Computed values

Calculations on a Ga atom (neighbours O at 1.86, 1.87, 1.92 and 1.93 Å; H at 1.74 Å; nearest metal Ga at 2.89 Å; 1.74 Å from the defect) at an O vacancy holding one H (charge 0; as H on metal; the missing O was bonded to 2 Ga and 2 Zn; nearest metals Zn at 1.8 Å, Ga at 1.9 Å, Ga at 2.0 Å, Zn at 2.2 Å and Ga at 3.3 Å) in amorphous Ga-Zn oxide (Ga:Zn = 5:1) with r²SCAN (remark: not checked against measurements; a learned potential made the glass; it may ionize in a larger cell; this method's Ga and In couplings were 30 to 70% too small in two measured radicals; the isotropic part lacks core polarization; this form is never the stable one in HSE06) yield a ⁶⁹Ga isotropic hyperfine coupling constant of 226 MHz, a principal value of A(⁶⁹Ga) with the smallest magnitude of 213 MHz, a ⁶⁹Ga hyperfine coupling A_yy (intermediate-magnitude principal value) of 215 MHz and a largest-magnitude ⁶⁹Ga A-tensor principal component of 249 MHz.
With r²SCAN, we obtain for the metal with the most spin at an O vacancy (charge +1) in a-InGaZnO (In:Ga:Zn = 1:2:1) (remark: not checked against measurements; a learned potential made the glass; this method's Ga and In couplings were 30 to 70% too small in two measured radicals; the isotropic part lacks core polarization; such forms are almost never the stable ones; some sites aren't minima in HSE06) a mean isotropic hyperfine constant a_iso for ⁶⁹Ga over 25 sites where that is Ga of 2077 MHz, a lowest isotropic hyperfine constant a_iso for ⁶⁹Ga of 25 sites where that is Ga of 740 MHz, a maximum isotropic ⁶⁹Ga HFC over 25 sites where that is Ga of 3813 MHz and a 1σ dispersion of A_iso(⁶⁹Ga) among 25 sites where that is Ga of 948 MHz.
With HSE06 on r2SCAN geometries, we obtain for a Ga atom (neighbours O at 1.84, 1.90 and 1.91 Å; nearest metal In at 3.06 Å; 2.83 Å from the defect) with the most spin in its sphere at an O vacancy holding one H (charge 0; as H on metal; the missing O was bonded to 1 In and 2 Ga; nearest metals Ga at 1.8 Å, In at 2.1 Å, Ga at 2.8 Å, In at 3.5 Å and Ga at 3.7 Å) in amorphous ternary oxide containing indium and gallium in a mole ratio of 1 to 1 (remark: not checked against measurements; a learned potential made the glass; it may ionize in a larger cell; this method's Ga and In couplings were 30 to 70% too small in two measured radicals; the isotropic part lacks core polarization; this form is never the stable one in HSE06) a ⁶⁹Ga isotropic hyperfine coupling constant of 3627 MHz, a principal value of A(⁶⁹Ga) with the smallest magnitude of 3545 MHz, a ⁶⁹Ga hyperfine coupling A_yy (intermediate-magnitude principal value) of 3548 MHz and a largest-magnitude ⁶⁹Ga A-tensor principal component of 3789 MHz.
Calculations on a Ga atom (neighbours O at 1.80, 1.83 and 1.90 Å; H at 1.67 Å; nearest metal Ga at 3.15 Å; 1.67 Å from the defect) at an O vacancy holding one H (charge 0; as H on metal; the missing O was bonded to 2 Ga and 1 Zn; nearest metals Ga at 2.0 Å, Zn at 2.0 Å, Ga at 2.1 Å, Ga at 3.4 Å and Zn at 3.9 Å) in a-InGaZnO (In:Ga:Zn = 1:3:2) with HSE06 on r2SCAN geometries (remark: not checked against measurements; a learned potential made the glass; this method's Ga and In couplings were 30 to 70% too small in two measured radicals; the isotropic part lacks core polarization; this form is never the stable one in HSE06) yield a ⁶⁹Ga isotropic hyperfine coupling constant of 135 MHz, a principal value of A(⁶⁹Ga) with the smallest magnitude of 127 MHz, a ⁶⁹Ga hyperfine coupling A_yy (intermediate-magnitude principal value) of 128 MHz and a largest-magnitude ⁶⁹Ga A-tensor principal component of 149 MHz.